| Compound | System | Method | Remark | Areal density of contacts from the film's Nb to the electrode's Sr [per nm²] | Shortest length of contacts from the film's Nb to the electrode's Sr [Å] | Mean length of contacts from the film's Nb to the electrode's Sr [Å] | Areal density of contacts from the film's K to the electrode's Sr [per nm²] | Shortest length of contacts from the film's K to the electrode's Sr [Å] | Mean length of contacts from the film's K to the electrode's Sr [Å] |
|---|---|---|---|---|---|---|---|---|---|
| shorted KNbO3 FeCAP (P4mm phase, (001) orientation) with SrO-terminated SrMoO3(001) on both sides | 17 cation planes thick, ending in NbO2, cubic perovskite SrMoO3 strained to fit the film, started as one domain, polarity named as it started, at the interface that the polarization points away from | r²SCAN+rVV10 | not checked against measurements; the film split into two opposed domains, so its polarization and field are only means | 25.4 | 3.47 | 3.47 | 6.3 | 4.04 | 4.04 |